Computed values

DFT (PBEsol) predicts that the Co interstitial in diamond-cubic germanium (defect charge +1, spin magnetic moment 2 μ_B) (remark: the host's gap nearly or wholly closes in this functional; sensitive to a small gap between the defect's levels) has an onsite force constant Φ_ii of the cobalt atom along any direction of 2.0 eV/Å².